First-principles data

Q: What does optB88-vdW give for a neutral sulfur-on-selenium antisite (site 1 of 6) in trigonal In3Ga5Se6S2 (space group P3m1) (48-site supercell, all Δμ = 0 relative to the elemental phases) (remark: doubtful: it includes the strain energy of another functional's geometry)?
A: The formation enthalpy is -0.48 eV.

Q: What does LDA give for a neutral sulfur vacancy defect (site 3 of 4) in monoclinic Mg2Zn3S4Se (space group Cm) (30-site supercell, all Δμ = 0 relative to the elemental phases) (remark: doubtful: it includes the strain energy of another functional's geometry)?
A: The formation enthalpy is 4.43 eV.

Task: estimate the HSE06 result for tungsten incorporated on the niobium sublattice in trigonal NbB2 (space group P-3m1) (on 1 of 18 sublattice sites).
Answer: mean density of states in a window of roughly ±0.4 eV centred on EF 0.296 states/eV per atom

Q: What does r2SCAN give for the (010) surface of Zn2SnAs3 (space group Cc) (6.1 Å film)?
A: The surface energy per unit area is 0.77 J/m^2.

Q: What does r2SCAN+D3(BJ) give for phosphorus incorporated on the sulfur sublattice (site 1 of 7) in trigonal TaMo3S7Te (space group P3m1) (on 1 of 28 sublattice sites)?
A: The unit cell dimension a is 3.255 Å, the c is 24.86 Å, the ⟨d⟩ from the doped site to its 3 NNs is 2.449 Å and the per-atom volume change ΔV/V0 is 0.033 %.

Q: What does PBEsol give for tin incorporated on the aluminum sublattice (site 2 of 2) in triclinic Ga4Al3As7 (space group P1) (on 1 of 6 sublattice sites) (remark: doubtful)?
A: The substitutional energy is 1.53 eV.

Task: estimate the PBEsol result for tetragonal VNi6In (space group P4/mmm).
Answer: volume per atom 11.6 Å³ per atom

Task: estimate the PBEsol result for orthorhombic CdZn3S4 (space group Pmn2_1).
Answer: ΔEf -0.76 eV per atom

Q: What does AM05 give for antimony incorporated on the phosphorus sublattice (4-fold site) in orthorhombic MoP2 (space group Cmc2_1) (on 1 of 24 sublattice sites) (remark: doubtful: it includes the strain energy of another functional's geometry)?
A: The substitutional energy is 1.65 eV.

Q: What does r2SCAN give for trigonal Ti2Rh3Cu(10-10) surface (space group P-3m1) (film 7.4 angstroms in thickness)?
A: The workfunction is 4.08 eV.

Task: estimate the Stillinger-Weber (force field) result for CdZn2HgSe3Te (space group Cm).
Answer: volume per atom 26.7 Å³ per atom

Task: estimate the WC result for orthorhombic MgAl2Te4 (space group Ama2).
Answer: electron band mass 0.19 m_0